Cu2Hf2O5 in C2/m
functional: r2SCAN
volume per atom: 13.7 A^3/atom

Ti2Se5 in C2/m
functional: r²SCAN+rVV10
D_calc: 5.06 g cm⁻³
energy above the lowest-energy combination of other phases: 19 meV per atom
cohesion energy: 4.43 eV atom⁻¹

AlSi3 in R3m
functional: r2SCAN
net spin moment: 0.00 μB/atom

Li4Hf2TiS6 (001) in P21/m
functional: r2SCAN
specific surface energy: 0.27 J/m2

Ba3HfSe5 in P-62m
functional: r2SCAN
net spin moment: 0.00 μB/atom

Hf4Os3Au in Im-3m
functional: r2SCAN
incompressibility: 213 GPa

Cr2Mo2Te5 in P-1
functional: r²SCAN+rVV10
D_calc: 6.90 g cm⁻³
energy above the lowest-energy combination of other phases: 64 meV per atom
cohesion energy: 3.86 eV atom⁻¹
DOS at EF: 0.35 per eV per atom

VMoS4F in P1
functional: r²SCAN+rVV10
remark: the magnetic order is undecided
net spin moment: 0.10 μB/atom

CuPtS2 in Pmmm
functional: r²SCAN+rVV10
D_calc: 7.37 g cm⁻³
energy above the lowest-energy combination of other phases: 84 meV per atom
cohesion energy: 4.42 eV atom⁻¹
DOS at EF: 0.33 per eV per atom

SrIr5Ge3 in P21/m
functional: r2SCAN
net spin moment: 0.00 μB/atom

NaMn2FeO4 in Pmn21
functional: r²SCAN+U
volume per atom: 13.3 A^3/atom

B6C in R-3m
functional: r2SCAN
shear modulus: 207 GPa
Young's modulus E: 480 GPa